According to v2-sregTM, Cr2TaWN4 (space group P3) has a net moment of 0.25 μB per atom.